Simulation summary

- rhombohedral InAlO₃(112̄0) [R3c, rhombohedral], 5.2 Å thick film: DFT (PBEsol) electron affinity (EA) 4.8 eV
- laitakarite (Bi₄Se₃), point defect V_{Se} (q = 0) (6-fold site), 28-site supercell, μ_Se at the Se-rich limit: PBE+D3 (remark: doubtful: it includes the strain energy of another functional's geometry) E_f 2.0 eV
- rhombohedral GeBiSbTe₄ [R3m, rhombohedral], nanosheet, 1L: DFT-LDA (remark: doubtful) electron affinity (EA) 4.6 eV
- orthorhombic K₄Pb₂P₂BrCl [Immm, orthorhombic]: r2SCAN meta-GGA (remark: doubtful: the cell and its end members may not have kept one structure) alloy formation enthalpy from the Cmmm parent compounds K₂PbPCl and K₂PbPBr -2.000 meV/atom
- dolomite-type SrB₂SnO₆: DFT (PBE) computed largest gap near E_F 3.626 eV, computed energy gap between occupied and unoccupied states 3.626 eV
- rhombohedral MgSnAs₂(112̄0) [R3m, rhombohedral], 6.4 Å thick film: revPBE ionisation energy 4.9 eV
- rhombohedral VO [R3̄m, rhombohedral], point defect Cr_{V}, on 1 of 16 sublattice sites: DFT (PBE) ΔE_sub 1.0 eV
- Mg3Bi [Pm-3m]: DFT (PBEsol) ΔE_f -0.1 eV atom⁻¹
- Sc2InN3 [P21/m], (100) surface, 16.6 Å film: DFT-LDA WF 5.4 eV
- monoclinic WMo₃(100) [C2/m, monoclinic], 4.4 Å thick film: r2SCAN meta-GGA surface energy per unit area 3.0 J/m²
- hexagonal BN [P6̄m2, hexagonal], nanosheet, 2L: DFT-LDA conduction-band effective mass 0.50 m0
- orthorhombic Pb₂ZrTiO₆ [Pmm2, orthorhombic], point defect In_{Pb}, on 1 of 8 sublattice sites: HSEsol (remark: doubtful) computed largest gap near E_F 1.277 eV
- hexagonal TaWN₂ [P6̄m2, hexagonal], point defect C_{N}, on 1 of 18 sublattice sites: r2SCAN meta-GGA mean density of states in a window of roughly ±0.4 eV centred on E_F 0.376 states/eV per atom
- tetragonal MoGeSi [I4mm, tetragonal], point defect Al_{Si}, on 1 of 9 sublattice sites: DFT (PBEsol) unit cell dimension a 3.244 angstrom, lattice constant c 8.047 angstrom, average nearest-neighbor distance at the 10-coordinate dopant site 2.679 angstrom, relative change in volume per atom 0.555 %
- orthorhombic WReO₆ [Pmma, orthorhombic]: DFT (PBEsol) mean density of states in a window of roughly ±0.4 eV centred on E_F 0.133 states/eV per atom
- InAl3AsPSb2 [Cm]: DFT (PBEsol) average distance from Al to its 4 nearest neighbors 2.563 angstrom
- tetragonal Hf₃TiO₈ [I4̄2m, tetragonal], point defect V_{O} (q = 0) (4-fold site), 24-atom host supercell, chemical potentials taken from the elemental phases: DFT (PBE) (remark: doubtful: it includes the strain energy of another functional's geometry) E_f 5.3 eV
- monoclinic Zr₂Sn₂S₇Se [Cm, monoclinic], point defect Snᵢ (q = 0), 24-atom host supercell, chemical potentials taken from the elemental phases: DFT (PBE) E_f -0.8 eV
- VTaNbC3 [P3m1], neutral C interstitial, 24-atom cell, from the pure elements: PET-OMAD-S (machine-learned potential) E_f 3.2 eV
- tetragonal FeCoNi₆ [P4/mmm, tetragonal], point defect V_{Ni} (q = 0) (next to 2 Co, 2 Fe and 8 Ni), 32 atoms/cell: r2SCAN meta-GGA mean density of states in a window of roughly ±0.4 eV centred on E_F 0.792 states/eV per atom, spin polarization near E_F -65.86 %, net magnetic moment of the simulation cell (spin only) 36.86 μ_B, largest local spin magnetic moment μ_spin 3.165 μ_B
- chalcopyrite LiInSe₂: HSE06@PBE computed direct gap E_g,dir 2.482 eV; vs measured: LiInSe2 (orthorhombic, Pna21): band gap 2.86 eV (direct)
- Zn2SnGeN4 [Pc], neutral N vacancy (site 1 of 4), 32-atom cell: DFT (PBE) mean radial displacement of the defect's first coordination shell (positive outward) 0.035 angstrom, displacement d_max of the most displaced host atom 0.244 angstrom
- monoclinic Ga₄SnO₈ [C2/m, monoclinic], point defect Al_{Ga} (4-fold site), on 1 of 8 sublattice sites: optB88-vdW ΔE_sub -3.2 eV
- trigonal Mg₂H₂O₃ [P3̄m1, trigonal], point defect Oᵢ (q = 0), 28-atom host supercell, chemical potentials taken from the elemental phases: SevenNet-l3i5+D3(BJ) (machine-learned potential) E_f 1.5 eV